Computed values

GGA-PBEsol predicts that L12 LaPd$_3$ (Pm-3m) has a ρ(300 K) for 8 nm × 8 nm wire of 16.5 μΩ-cm.